Relaxed structures from a DFT study of the aqueous half-reaction [Ru(NH3)5(H2O)2]⁴⁺ + e⁻ ⇌ [Ru(NH3)5(H2O)]³⁺ + H2O

They can include metastable forms and fragments. Learned potentials proposed many of the starting structures.

A dissolved species (17 H, 5 N, 1 O and 1 Ru atoms, charge +4, triplet), relaxed in B3LYP-D4 in a continuum of water:
24
pbc="F F F"
Ru -0.071 -0.066 0.003
N 1.35 -1.566 0.349
H 1.919 -1.756 -0.488
H 0.891 -2.448 0.612
H 2.012 -1.326 1.1
N -0.32 0.056 2.079
H -0.726 -0.816 2.445
H -0.959 0.817 2.346
H 0.56 0.222 2.586
N 1.447 1.33 0.114
H 2.052 1.326 -0.718
H 2.063 1.141 0.918
H 1.1 2.29 0.241
N 0.156 -0.161 -2.078
H 0.865 -0.853 -2.356
H 0.439 0.736 -2.497
H -0.726 -0.444 -2.525
N -1.463 1.449 -0.394
H -1.838 1.865 0.47
H -2.267 1.074 -0.916
H -1.071 2.224 -0.947
O -1.534 -1.445 -0.093
H -2.399 -1.373 0.354
H -1.482 -2.275 -0.605

A dissolved species (17 H, 5 N, 1 O and 1 Ru atoms, charge +4, triplet), relaxed in B3LYP-D4 in a continuum of water:
24
pbc="F F F"
Ru 0.001 -0.058 0.085
N 1.94 -0.09 -0.719
H 2.61 -0.464 -0.033
H 2.271 0.846 -0.991
H 2.006 -0.677 -1.56
N -1.954 0.006 0.826
H -2.157 0.908 1.279
H -2.665 -0.119 0.092
H -2.104 -0.73 1.529
N 0.677 1.53 1.266
H 1.034 2.327 0.721
H -0.076 1.894 1.868
H 1.433 1.22 1.892
N -0.48 -1.676 -1.163
H -0.561 -1.422 -2.156
H 0.24 -2.408 -1.089
H -1.367 -2.121 -0.89
N -0.601 1.275 -1.373
H 0.125 1.449 -2.082
H -1.419 0.913 -1.885
H -0.879 2.186 -0.984
O 0.536 -1.362 1.521
H 0.344 -1.247 2.472
H 1.047 -2.181 1.375

A dissolved species (17 H, 5 N, 1 O and 1 Ru atoms, charge +4, triplet), relaxed in B3LYP-D4 in a continuum of water:
24
pbc="F F F"
Ru 0.036 -0.054 0.098
N -1.76 -1.136 -0.058
H -2.422 -0.879 0.687
H -2.244 -0.993 -0.953
H -1.593 -2.146 0.045
N -0.636 1.349 -1.26
H -1.663 1.407 -1.297
H -0.316 1.139 -2.216
H -0.284 2.291 -1.039
N 1.921 0.871 0.117
H 2.178 1.286 -0.788
H 2.664 0.209 0.377
H 1.955 1.631 0.811
N 0.722 -1.224 -1.497
H 1.109 -2.107 -1.135
H 1.467 -0.763 -2.039
H -0.023 -1.466 -2.165
N -0.773 1.189 1.566
H -1.777 1.373 1.424
H -0.305 2.106 1.603
H -0.666 0.749 2.491
O 0.685 -1.37 1.479
H 1.559 -1.344 1.914
H 0.167 -2.118 1.836

A dissolved species (19 H, 5 N, 2 O and 1 Ru atoms, charge +4, singlet), relaxed in B3LYP-D4 in a continuum of water:
27
pbc="F F F"
Ru -0.073 -0.013 0.108
N 1.972 0.119 -0.409
H 2.522 -0.628 0.032
H 2.129 0.022 -1.42
H 2.395 1.008 -0.114
N 0.13 1.456 -1.376
H -0.752 1.971 -1.48
H 0.83 2.16 -1.116
H 0.382 1.081 -2.299
N -1.749 -0.234 -1.195
H -2.413 0.541 -1.079
H -1.508 -0.288 -2.192
H -2.269 -1.093 -0.983
N 0.33 -1.915 -0.653
H 1.085 -2.391 -0.144
H -0.488 -2.531 -0.58
H 0.598 -1.9 -1.645
N 1.008 -0.162 1.933
H 1.69 0.592 2.075
H 1.508 -1.055 2.028
H 0.34 -0.106 2.708
O -0.723 1.746 1.143
O -1.43 -0.933 1.382
H -1.538 2.165 0.814
H -0.079 2.465 1.275
H -1.908 -0.378 2.026
H -1.991 -1.698 1.16

A dissolved species (19 H, 5 N, 2 O and 1 Ru atoms, charge +4, singlet), relaxed in B3LYP-D4 in a continuum of water:
27
pbc="F F F"
Ru -0.054 -0.047 0.11
N -1.085 -1.441 -1.145
H -0.783 -1.431 -2.126
H -0.951 -2.402 -0.812
H -2.098 -1.271 -1.132
N -0.777 1.058 -1.521
H -0.707 2.068 -1.353
H -1.777 0.867 -1.652
H -0.302 0.849 -2.409
N 1.471 1.281 -0.506
H 1.218 2.267 -0.364
H 1.715 1.164 -1.497
H 2.339 1.125 0.019
N 1.53 -1.32 -0.387
H 1.285 -2.302 -0.21
H 2.371 -1.133 0.171
H 1.802 -1.259 -1.376
N 0.737 0.8 1.893
H 0.753 1.826 1.892
H 1.688 0.474 2.102
H 0.142 0.517 2.679
O -0.559 -1.47 1.529
O -1.766 0.933 0.946
H -1.291 -1.277 2.144
H -0.49 -2.437 1.428
H -2.635 0.656 0.601
H -1.778 1.907 0.975

A dissolved species (19 H, 5 N, 2 O and 1 Ru atoms, charge +4, singlet), relaxed in B3LYP-D4 in a continuum of water:
27
pbc="F F F"
Ru -0.097 0.01 0.065
N 1.917 -0.506 -0.299
H 2.556 0.259 -0.053
H 2.214 -1.327 0.244
H 2.098 -0.709 -1.29
N 0.533 1.566 -1.176
H -0.199 2.275 -1.303
H 1.345 2.066 -0.797
H 0.791 1.242 -2.116
N -1.757 0.082 -1.274
H -2.168 1.021 -1.252
H -1.538 -0.126 -2.255
H -2.496 -0.566 -0.974
N -0.08 -1.788 -1.026
H 0.551 -2.479 -0.605
H -1.013 -2.215 -0.996
H 0.188 -1.674 -2.012
N 0.982 0.57 1.808
H 1.549 1.414 1.665
H 1.604 -0.168 2.157
H 0.326 0.771 2.569
O -1.424 1.347 0.956
O -0.923 -1.454 1.402
H -1.454 2.295 0.734
H -1.734 1.237 1.874
H -1.487 -1.098 2.113
H -0.284 -2.044 1.842

A dissolved species (17 H, 5 N, 1 O and 1 Ru atoms, charge +4, triplet), relaxed in B3LYP-D4 in a continuum of water:
24
pbc="F F F"
Ru 0.033 -0.067 0.062
N -1.833 -1.027 0.015
H -2.622 -0.375 -0.087
H -1.905 -1.695 -0.765
H -1.986 -1.562 0.881
N -0.642 1.382 -1.251
H -1.669 1.449 -1.258
H -0.365 1.192 -2.224
H -0.287 2.317 -1.01
N 1.898 0.888 0.079
H 2.193 1.213 -0.852
H 2.629 0.254 0.431
H 1.895 1.716 0.691
N 0.797 -1.211 -1.523
H 1.565 -1.812 -1.195
H 1.163 -0.637 -2.295
H 0.086 -1.832 -1.932
N -0.75 1.074 1.632
H -1.64 1.534 1.397
H -0.101 1.819 1.922
H -0.916 0.484 2.459
O 0.695 -1.448 1.365
H 1.19 -1.243 2.182
H 0.572 -2.412 1.274

A dissolved species (17 H, 5 N, 1 O and 1 Ru atoms, charge +4, triplet), relaxed in B3LYP-D4 in a continuum of water:
24
pbc="F F F"
Ru 0.056 -0.063 0.059
N -1.761 -1.102 -0.047
H -2.463 -0.733 0.609
H -2.19 -1.07 -0.983
H -1.622 -2.093 0.194
N -0.633 1.352 -1.28
H -1.641 1.268 -1.467
H -0.144 1.31 -2.184
H -0.488 2.305 -0.915
N 1.856 0.999 0.185
H 2.499 0.736 -0.576
H 2.338 0.795 1.071
H 1.734 2.019 0.126
N 0.659 -1.284 -1.532
H 0.689 -2.273 -1.246
H 1.608 -1.037 -1.849
H 0.045 -1.218 -2.355
N -0.699 1.112 1.624
H -1.718 1.24 1.559
H -0.294 2.058 1.637
H -0.499 0.681 2.536
O 0.761 -1.412 1.373
H 1.634 -1.846 1.311
H 0.273 -1.742 2.152

A dissolved species with 12 outer waters (43 H, 5 N, 14 O and 1 Ru atoms, charge +4, singlet), relaxed in B3LYP-D4 in a continuum of water:
63
pbc="F F F"
Ru 0.229 0.011 -0.457
N 2.106 -0.404 -1.318
H 2.523 -1.225 -0.863
H 2.01 -0.597 -2.33
H 2.737 0.403 -1.191
N 0.589 1.409 -1.99
H -0.193 2.063 -2.071
H 1.43 1.96 -1.755
H 0.736 0.959 -2.907
N -1.607 0.037 -1.536
H -2.022 0.978 -1.538
H -1.514 -0.283 -2.513
H -2.289 -0.588 -1.088
N 0.131 -1.988 -1.13
H 0.894 -2.562 -0.749
H -0.745 -2.427 -0.834
H 0.17 -2.058 -2.151
N 1.643 -0.032 1.148
H 2.393 0.657 1.049
H 2.079 -0.958 1.243
H 1.165 0.181 2.025
O -0.208 1.835 0.496
O -0.9 -0.774 1.098
H -0.936 2.371 0.084
H 0.537 2.449 0.77
H -0.969 -0.203 1.929
H -1.81 -1.164 0.881
O 2.467 -2.841 0.507
H 1.771 -3.182 1.116
H 3.193 -3.481 0.538
O 1.795 3.268 1.399
H 1.664 4.226 1.469
H 1.759 2.914 2.329
O -1.993 -4.349 0.457
H -1.669 -4.728 -0.374
H -1.185 -4.11 0.967
O -3.091 -1.885 0.295
H -3.896 -1.821 0.83
H -2.807 -2.838 0.321
O 1.278 -0.527 -4.066
H 1.713 -0.452 -4.927
H 0.37 -0.871 -4.239
O 3.113 2.292 -0.839
H 2.798 2.713 -0.009
H 3.857 2.827 -1.15
O -2.294 2.947 2.84
H -2.253 3.142 1.889
H -3.24 2.94 3.051
O -1.349 -1.297 -4.183
H -1.544 -2.245 -4.099
H -1.856 -1.006 -4.958
O -2.266 2.963 -0.769
H -3.117 3.061 -0.311
H -2.123 3.811 -1.218
O 1.434 2.183 3.843
H 2.134 1.594 4.164
H 0.645 1.608 3.725
O -0.896 0.676 3.276
H -1.257 0.208 4.045
H -1.473 1.476 3.149
O 0.156 -3.331 1.922
H -0.162 -2.409 1.836
H 0.147 -3.524 2.872

A dissolved species with 12 outer waters (41 H, 5 N, 13 O and 1 Ru atoms, charge +4, triplet), relaxed in B3LYP-D4 in a continuum of water:
60
pbc="F F F"
Ru -0.676 0.02 -0.047
N -2.576 -0.715 0.459
H -3.335 -0.126 0.081
H -2.71 -1.675 0.107
H -2.674 -0.729 1.487
N -1.503 1.473 -1.25
H -2.54 1.455 -1.211
H -1.216 1.344 -2.242
H -1.197 2.415 -0.945
N 1.171 0.848 -0.604
H 1.43 0.663 -1.589
H 1.924 0.44 -0.019
H 1.216 1.86 -0.454
N -0.592 -1.313 -1.674
H 0.355 -1.675 -1.814
H -0.866 -0.86 -2.558
H -1.22 -2.119 -1.518
N -0.767 1.362 1.562
H -0.921 2.327 1.226
H 0.117 1.375 2.09
H -1.516 1.12 2.223
O 0.149 -1.376 1.059
H 0.232 -1.288 2.096
H 0.939 -1.95 0.694
O -4.363 1.225 -0.854
H -4.962 1.014 -1.587
H -4.801 1.939 -0.364
O 3.32 -0.291 1.052
H 3.109 -1.225 0.836
H 4.242 -0.15 0.793
O -2.363 -0.379 3.373
H -1.478 -0.678 3.667
H -2.939 -0.44 4.149
O 1.955 1.154 2.904
H 2.546 0.633 2.306
H 2.514 1.458 3.636
O 1.994 0.082 -3.32
H 2.791 0.439 -3.739
H 2.186 -0.864 -3.129
O 0.385 -1.009 3.539
H 0.997 -0.229 3.517
H 0.843 -1.712 4.026
O -2.465 -3.385 -0.812
H -2.119 -4.128 -0.293
H -3.15 -3.772 -1.38
O -0.61 0.68 -3.849
H 0.364 0.527 -3.846
H -0.848 0.958 -4.745
O 2.424 -2.565 -2.499
H 1.896 -3.217 -2.99
H 3.346 -2.797 -2.698
O 2.141 -2.659 0.213
H 2.225 -2.697 -0.776
H 2.229 -3.569 0.539
O 1.969 3.428 1.088
H 1.972 2.736 1.783
H 2.512 4.15 1.439
O -0.537 3.87 0.087
H -0.927 4.726 0.316
H 0.378 3.869 0.461
